First-principles data

lead zirconate titanate 50/50 (Pb2ZrTiO6) (R3m) by DFT (PBE) → energy relative to the Pmm2 phase 5.22 meV per atom